We ran r2SCAN on the A15 Mo3Ir(221) surface and found that its WF is 4.3 eV.
When the VW3(221) surface [No. 223] is calculated with r2SCAN, the WF is 4.2 eV.
When the Sc5Tl2O2(101) surface [No. 123] is calculated with r2SCAN, the WF is 3.4 eV.
When the NbPTe(011) surface [No. 71] is calculated with r2SCAN+rVV10, the WF is 5.0 eV.
We ran r2SCAN on the MnAl6C4(01-11) surface [No. 164] and found that its WF is 3.7 eV.
We ran r2SCAN on the (21-30) surface of ReB2-type RuB2 [P63/mmc] and found that its WF is 5.1 eV.
We ran r2SCAN on the U2Mn2C3(001) surface [No. 12] and found that its WF is 3.4 eV.
When the (210) surface plane of V2H (divanadium hydride) [No. 136] is calculated with r2SCAN, the WF is 3.8 eV.
When the (100) surface of CaZn2In2 [I4/mmm] is calculated with r2SCAN, the WF is 4.0 eV.
When the (210) surface plane of Co2P (dicobalt phosphide) [No. 225] (spin polarization neglected) is calculated with PBEsol, the WF is 5.1 eV.
We ran r2SCAN on the Ti3Nb2C3N2(10-17) surface [No. 166] and found that its WF is 3.1 eV.
When the (11-22) surface of TaBeB [P-6m2] is calculated with r2SCAN, the WF is 4.5 eV.